At the transition-state theory on ωB97M-V//r2SCAN+rVV10 level, the reaction Hf(NMe2)4 → HfC8H24N4(H)* (in which the surface's O-H bond parts, with what it took from the surface in brackets; Hf(NMe2)4 = tetrakis(dimethylamido)hafnium) at a full inhibitor layer of butyltrihydroxysilane (bound by Si(nBu)(OH)3 + OH* → SiC4H11O3* + H2O; 4.2 per nm²) on OH-terminated amorphous HfO₂ (6.7 OH nm⁻²) (1.19 nm² supercell, gas pressure 10 Pa) (remark: not checked against measurements; from a constrained structure, not a true saddle; one patch of a glass that a learned potential made; the reference layer relaxed to a lower form; the top may be a constrained point on the way into the layer; with estimated vibrations) shows a log10 of the rate constant from the adsorbed state in s⁻¹ at 250 °C of 1.5.

According to transition-state theory on optB88-vdW//r2SCAN+rVV10, the reaction O-H* + Hf(MeCp)2Me(OMe) → O-Hf(MeCp)2(OMe)* + CH4 (Hf(MeCp)2Me(OMe) = methoxo(methyl)bis(methylcyclopentadienyl)hafnium) on amorphous InGaZnO4 with 6.9 OH per nm² (1.16 nm² cell, gas at 10 Pa) (remark: r2SCAN+rVV10 missed its lab check on sticking probabilities; one patch of a glass that a learned potential made; the slab has a lower form) has a log10 of the rate constant from the adsorbed state in s⁻¹ at 250 °C of 8.3.

According to transition-state theory on rev-vdW-DF2//r2SCAN+rVV10, the reaction [C8H18O3P]* + Ru(tmm)(CO)3 → [C8H18O3P]Ru(tmm)(CO)2* + CO (Ru(tmm)(CO)3 = tricarbonyl(trimethylenemethane)ruthenium) at a full inhibitor layer of octylphosphonic acid (bound by OctPO3H2 → PC8H18O3* + ½ H2; 5.7 per nm²), less one molecule per cell, on bare ruthenium(0001) (1.57 nm² supercell, gas pressure 10 Pa) (remark: not checked against measurements; from a constrained structure, not a true saddle; the reference layer relaxed to a lower form; with estimated vibrations) has a log10 of the rate constant from the adsorbed state in s⁻¹ at 250 °C of -34.2.

At the transition-state theory on HSE06-D3(BJ)//r2SCAN+rVV10 level, the reaction Mo(CO)2(NO)* + H2 → MoH(CO)2(NO)* + H* (with that H on an atom that held the fragment) on methylated amorphous SiO2 (a model of SiOCH), with 2.8 Si-CH3 and 1.4 OH per nm², carrying the product of O-H* + Mo(MeCp)(CO)2(NO) → O-Mo(CO)2(NO)* + MeCpH (1.45 nm² supercell, gas pressure 10 Pa) (remark: not checked against measurements; one patch of a glass that a learned potential made; the slab may have a lower form; with estimated vibrations) shows a log10 of the rate constant from the adsorbed state in s⁻¹ at 250 °C of 4.1.

According to transition-state theory on HSE06-D3(BJ)//r2SCAN+rVV10, the reaction N-H* + RuCp2 → N-Ru(C5H5)* + CpH (RuCp2 = bis(cyclopentadienyl)ruthenium) on amorphous Si2N2O with 1.7 NH2, 3.4 OH and 3.4 NH per nm² (1.18 nm² cell, gas at 10 Pa) (remark: r2SCAN+rVV10 missed its lab check on sticking probabilities; its edge-sharing tetrahedra may be unusually reactive; one patch of a glass that a learned potential made; the slab has a lower form; with estimated vibrations) has a log10 of the rate constant from the adsorbed state in s⁻¹ at 250 °C of -10.9.

At the transition-state theory on rev-vdW-DF2//r2SCAN+rVV10 level, the reaction Mo(MeCp)(CO)2(NO) → Mo(CO)2(NO)* + MeCp* (Mo(MeCp)(CO)2(NO) = dicarbonyl(methylcyclopentadienyl)(nitrosyl)molybdenum) on OH-terminated amorphous Ta₂O₅ (4.7 OH nm⁻²) (1.27 nm² supercell, gas pressure 10 Pa) (remark: this method missed its lab check on sticking probabilities; one patch of a glass that a learned potential made; the saddle may be that of another motion; the slab has a lower form; with estimated vibrations) shows a log10 of the rate constant from the adsorbed state in s⁻¹ at 250 °C of -4.6.

At the transition-state theory on HSE06-D3(BJ)//r2SCAN+rVV10 level, the reaction Ru(tmm)(CO)3 → Ru(tmm)(CO)2* + CO (Ru(tmm)(CO)3 = tricarbonyl(trimethylenemethane)ruthenium) at a full inhibitor layer of ethanol (bound by EtOH + OH* → C2H5O* + H2O; 5.7 per nm²), less one molecule per cell, on wurtzite-type CoO(0001) surface with a bridging OH coverage of 5.7 nm⁻² (model of the native oxide of Co) (1.40 nm² supercell, gas pressure 10 Pa) (remark: not checked against measurements; from a constrained structure, not a true saddle; with estimated vibrations) shows a log10 of the rate constant from the adsorbed state in s⁻¹ at 250 °C of -12.7.

According to transition-state theory on rev-vdW-DF2//r2SCAN+rVV10, the reaction HfCl4 → HfCl3* + Cl* at a full inhibitor layer of CF3C2H4SH (bound by CF3C2H4SH → C3H4SF3* + ½ H2; 6.1 per nm²) on bare copper(111) (1.48 nm² supercell, gas pressure 10 Pa) (remark: not checked against measurements; a higher saddle may lie on the way; a surface atom is drawn up, over an unknown barrier; an unconfirmed saddle; with estimated vibrations) has a log10 of the rate constant from the adsorbed state in s⁻¹ at 250 °C of -18.5.

At the transition-state theory on rev-vdW-DF2//r2SCAN+rVV10 level, the reaction Hf(NMe2)4 → C8H23HfN4* + H* (by C-H scission; Hf(NMe2)4 = tetrakis(dimethylamido)hafnium) at a full inhibitor layer of butanethiol (bound by BuSH → C4H9S* + H*; 2.5 per nm²), less one molecule per cell, on clean (100) surface of TiC (1.21 nm² supercell, gas pressure 10 Pa) (remark: not checked against measurements; crowded by its periodic images; with estimated vibrations) shows a log10 of the rate constant from the adsorbed state in s⁻¹ at 250 °C of -6.0.

At the transition-state theory on rev-vdW-DF2//r2SCAN+rVV10 level, the reaction [C6H5N]H* + Ru(EtCp)2 → [C6H5N]Ru(EtCp)* + EtCpH (Ru(EtCp)2 = bis(ethylcyclopentadienyl)ruthenium) at a full inhibitor layer of aniline (bound by aniline + OH* → C6H6N* + H2O; 4.9 per nm²), less one molecule per cell, on hydroxylated (0001) surface of wurtzite ZnO with 5.6 bridging OH groups per nm² (1.44 nm² supercell, gas pressure 10 Pa) (remark: not checked against measurements; from a constrained structure, not a true saddle; the polar slab has an unscreened field; with estimated vibrations) shows a log10 of the rate constant from the adsorbed state in s⁻¹ at 250 °C of -46.7.

According to transition-state theory on rev-vdW-DF2//r2SCAN+rVV10, the reaction MoO2Cl2 → MoOCl2* + O* at a full inhibitor layer of CF3C2H4SH (bound by CF3C2H4SH → C3H4SF3* + ½ H2; 5.9 per nm²), less one molecule per cell, on bare molybdenum(110) (1.54 nm² supercell, gas pressure 10 Pa) (remark: not checked against measurements; from a constrained structure, not a true saddle; the inhibitors move aside, over an unknown barrier; the reference layer relaxed to a lower form; the top may be a constrained point on the way into the layer; with estimated vibrations) has a log10 of the rate constant from the adsorbed state in s⁻¹ at 400 °C of 4.1.

At the transition-state theory on optB88-vdW//r2SCAN+rVV10 level, the reaction Mo(CO)6 → Mo(CO)5* + CO* at a full inhibitor layer of pyrrole (bound by pyrrole → C4H4N* + ½ H2; 3.9 per nm²) on clean (100) surface of TiN (1.78 nm² supercell, gas pressure 10 Pa) (remark: not checked against measurements; from a constrained structure, not a true saddle; the inhibitors move aside, over an unknown barrier; with estimated vibrations) shows a log10 of the rate constant from the adsorbed state in s⁻¹ at 250 °C of -8.9.

At the transition-state theory on HSE06-D3(BJ)//r2SCAN+rVV10 level, the reaction Ge-H* + Ru(EtCp)2 → Ge-Ru(EtCp)* + EtCpH (Ru(EtCp)2 = bis(ethylcyclopentadienyl)ruthenium) on germanium (100) surface, 2×1 dimer reconstruction, with one hydrogen atom on each dimer atom (1.28 nm² supercell, gas pressure 10 Pa) (remark: r2SCAN+rVV10 missed its lab check on sticking probabilities; a lower path may exist; with estimated vibrations) shows a log10 of the rate constant from the adsorbed state in s⁻¹ at 250 °C of -3.3.

At the transition-state theory on rev-vdW-DF2//r2SCAN+rVV10 level, the reaction Ru(tmm)(CO)3 → Ru(tmm)(CO)2* + CO (Ru(tmm)(CO)3 = tricarbonyl(trimethylenemethane)ruthenium) at a full inhibitor layer of aniline (bound by aniline + OH* → C6H6N* + H2O; 3.3 per nm²) on hydroxylated (0001) face of hexagonal La₂O₃ at an areal OH density of 10.0 nm⁻² (1.20 nm² supercell, gas pressure 10 Pa) (remark: not checked against measurements; from a constrained structure, not a true saddle; the slab has a lower form; the surface has many forms, and lower ones may exist; with estimated vibrations) shows a log10 of the rate constant from the adsorbed state in s⁻¹ at 250 °C of -25.1.

At the transition-state theory on optB88-vdW//r2SCAN+rVV10 level, the reaction Mo(NtBu)2(NMe2)* + H2 → MoH(NtBu)(NHtBu)(NMe2)* on amorphous MoO3 with 4.1 OH per nm² (a model of molybdenum's native oxide), carrying the product of O-H* + Mo(NtBu)2(NMe2)2 → O-Mo(NtBu)2(NMe2)* + HNMe2 (1.46 nm² supercell, gas pressure 10 Pa) (remark: not checked against measurements; from a constrained structure, not a true saddle; one patch of a glass that a learned potential made; with estimated vibrations) shows a log10 of the rate constant from the adsorbed state in s⁻¹ at 250 °C of -0.4.

According to transition-state theory on HSE06-D3(BJ)//r2SCAN+rVV10, the reaction MoO2(acac)2 → MoO2(acac)* + acac* (opening one of the surface's Si-Si bonds; MoO2(acac)2 = bis(acetylacetonato)dioxomolybdenum) on silicon (100) surface, 2×1 dimer reconstruction, with one hydrogen atom on each dimer atom (2.36 nm² supercell, gas pressure 10 Pa) (remark: r2SCAN+rVV10 missed its lab check on sticking probabilities; a higher saddle may lie on the way; an unconfirmed saddle; with estimated vibrations) has a log10 of the rate constant from the adsorbed state in s⁻¹ at 250 °C of -4.8.

According to transition-state theory on optB88-vdW//r2SCAN+rVV10, the reaction [C2H3O2]* + Hf(NMe2)4 → NMe2* + [C2H3O2]Hf(NMe2)3* (Hf(NMe2)4 = tetrakis(dimethylamido)hafnium) at a full inhibitor layer of acetic acid (bound by AcOH → C2H3O2* + H*; 3.2 per nm²), less one molecule per cell, on bare C54-TiSi2(001) (1.57 nm² cell, gas at 10 Pa) (remark: not checked against measurements; an unconfirmed saddle; the slab has a lower form; with estimated vibrations) has a log10 of the rate constant from the adsorbed state in s⁻¹ at 250 °C of -4.4.

According to transition-state theory on rev-vdW-DF2//r2SCAN+rVV10, the reaction Ru(EtCp)2 → C14H17Ru* + H* (by C-H scission; Ru(EtCp)2 = bis(ethylcyclopentadienyl)ruthenium) at a full inhibitor layer of bis(dimethylamino)dimethylsilane (bound by SiMe2(NMe2)2 + H* → SiC4H12N* + C2H7N; 1.9 per nm²) on amorphous-like RuO₂ layer on Ru(0001) with 3.8 surface OH per nm² (modelling Ru's native oxide) (1.57 nm² supercell, gas pressure 10 Pa) (remark: not checked against measurements; an unconfirmed saddle; its electronic state is in doubt; one patch of a glass that a learned potential made; with estimated vibrations) has a log10 of the rate constant from the adsorbed state in s⁻¹ at 250 °C of -17.0.

According to transition-state theory on ωB97M-V//r2SCAN+rVV10, the reaction O-H* + HfCl4 → O-HfCl3* + HCl at a full inhibitor layer of (dimethylamino)trimethylsilane (bound by SiMe3(NMe2) + H* → SiC3H9* + C2H7N; 3.0 per nm²) on hydroxylated ZrO₂(1̄11) in the monoclinic phase, with 4.5 bridging OH/nm² (1.33 nm² supercell, gas pressure 10 Pa) (remark: not checked against measurements; from a constrained structure, not a true saddle; the top may be a constrained point on the way into the layer; with estimated vibrations) has a log10 of the rate constant from the adsorbed state in s⁻¹ at 250 °C of -2.8.

According to transition-state theory on optB88-vdW//r2SCAN+rVV10, the reaction Ru(EtCp)2 → Ru(EtCp)* + EtCp* (Ru(EtCp)2 = bis(ethylcyclopentadienyl)ruthenium) at a full inhibitor layer of butanethiol (bound by BuSH → C4H9S* + H*; 4.4 per nm²) on bare NiSi(010) surface, indexed in Pnma with b as the shortest axis (1.13 nm² supercell, gas pressure 10 Pa) (remark: not checked against measurements; a structure isn't fully relaxed; a surface atom is drawn up, over an unknown barrier; from a constrained structure, not a true saddle; other bonds change too; the inhibitors move aside, over an unknown barrier; the slab has a lower form; with estimated vibrations) has a log10 of the rate constant from the adsorbed state in s⁻¹ at 250 °C of -46.9.

At the transition-state theory on rev-vdW-DF2//r2SCAN+rVV10 level, the reaction Ru(chd)(CO)2* + H2 → RuH(CO)2(chd·H)* (and then RuC8H10O2 leaves to the gas) on amorphous Al2O3 with 7.2 OH per nm², carrying the product of Ru(chd)(CO)3 → Ru(chd)(CO)2* + CO (1.11 nm² cell, gas at 10 Pa) (remark: not checked against measurements; one patch of a glass that a learned potential made; the saddle covers only part of the step; the saddle may be that of another motion; the slab has a lower form; with estimated vibrations) shows a log10 of the rate constant from the adsorbed state in s⁻¹ at 250 °C of 5.0.

At the transition-state theory on rev-vdW-DF2//r2SCAN+rVV10 level, the reaction Mo(cht)(CO)3 → C10H7MoO3* + H* (by C-H scission; Mo(cht)(CO)3 = tricarbonyl(cycloheptatriene)molybdenum) at a full inhibitor layer of aniline (bound by aniline → C6H6N* + ½ H2; 2.7 per nm²) on bare W(110) (1.48 nm² cell, gas at 10 Pa) (remark: not checked against measurements; from a constrained structure, not a true saddle; with estimated vibrations) shows a log10 of the rate constant from the adsorbed state in s⁻¹ at 250 °C of -0.7.

At the transition-state theory on rev-vdW-DF2//r2SCAN+rVV10 level, the reaction [C2H5O]* + MoCl5 → Cl* + [C2H5O]MoCl4 at a full inhibitor layer of ethanol (bound by EtOH + OH* → C2H5O* + H2O; 3.4 per nm²) on amorphous WO₃ slab with a surface OH density of 4.1 per nm², modeling the native oxide on tungsten (1.46 nm² supercell, gas pressure 10 Pa) (remark: not checked against measurements; a higher saddle may lie on the way; an unconfirmed saddle; one patch of a glass that a learned potential made; with estimated vibrations) shows a log10 of the rate constant from the adsorbed state in s⁻¹ at 400 °C of -0.7.